Calculated properties

r²SCAN+rVV10 gives C₇H₁₃N₃O₅ (P2₁) a shortest H–O bond length of 0.98 Å, a shortest C–H bond length of 1.08 Å, a N–N nearest-neighbor distance of 1.14 Å and a shortest C–O bond length of 1.39 Å.
r²SCAN+rVV10 gives C₁₄H₈Mn₂N₁₂W (P-1) a shortest N–H bond length of 1.01 Å, a shortest C–H bond length of 1.08 Å, a shortest C–N bond length of 1.16 Å, a shortest Mn–N bond length of 2.02 Å and a shortest W–C bond length of 2.12 Å.
r²SCAN+rVV10 predicts that C₂₂H₂₆N₄O₄ (P-1) has a shortest H–O bond length of 1.04 Å, a shortest C–H bond length of 1.08 Å, a shortest C–O bond length of 1.22 Å, a shortest C–N bond length of 1.32 Å and a C–C nearest-neighbor distance of 1.37 Å.
r²SCAN predicts that TiZn16 (Cmcm) has a Zn–Zn nearest-neighbor distance of 2.48 Å and a shortest Ti–Zn bond length of 2.71 Å.
r²SCAN predicts that Sc2MgPt2 (Immm) has a Pt–Pt nearest-neighbor distance of 2.64 Å, a shortest Mg–Pt bond length of 2.65 Å and a shortest Sc–Pt bond length of 2.74 Å.
r²SCAN+U predicts that Ga1 Mg1 O4 V1 (P4₁22) has a shortest Ga–O bond length of 1.87 Å, a shortest V–O bond length of 1.99 Å and a shortest Mg–O bond length of 2.04 Å.
r²SCAN+rVV10 gives As1 La3 O1 P1 (P2₁/m) a shortest La–O bond length of 2.35 Å, a shortest La–P bond length of 2.93 Å and a shortest La–As bond length of 3.09 Å.
r²SCAN gives Ga1 Pt2 Sb1 (P-6m2) a Pt–Pt nearest-neighbor distance of 2.64 Å, a shortest Pt–Ga bond length of 2.66 Å and a shortest Pt–Sb bond length of 2.70 Å.
r²SCAN predicts that Ba1 Pd4 Zn8 (I4/mmm) has a Zn–Zn nearest-neighbor distance of 2.60 Å, a shortest Pd–Zn bond length of 2.62 Å and a shortest Ba–Zn bond length of 3.16 Å.
r²SCAN gives Mn1 Rh5 (Amm2) a shortest Mn–Rh bond length of 2.66 Å and a Rh–Rh nearest-neighbor distance of 2.66 Å.
r²SCAN predicts that Ca2PdPt3Ge4 (P-4m2) has a shortest Pt–Ge bond length of 2.46 Å, a shortest Pd–Ge bond length of 2.52 Å and a shortest Ca–Pt bond length of 3.28 Å.
r²SCAN+U+rVV10 predicts that Cl8 Fe2 Pt1 (C2/m) has a shortest Fe–Cl bond length of 2.14 Å and a shortest Pt–Cl bond length of 2.31 Å.
r²SCAN predicts that Ca1 Cu2 O3 (Cmmm) has a shortest Cu–O bond length of 1.89 Å and a shortest Ca–O bond length of 2.48 Å.
r²SCAN predicts that RbLaTa2O7 (P4/mmm) has a shortest Ta–O bond length of 1.78 Å, a shortest La–O bond length of 2.69 Å and a shortest Rb–O bond length of 3.15 Å.
r²SCAN+rVV10 predicts that K2 P2 Ti1 (Ibam) has a shortest Ti–P bond length of 2.38 Å and a shortest K–P bond length of 3.25 Å.
r²SCAN gives F6 Na2 Pb1 Sr1 (R3) a shortest Na–F bond length of 2.22 Å, a shortest Pb–F bond length of 2.43 Å and a shortest Sr–F bond length of 2.43 Å.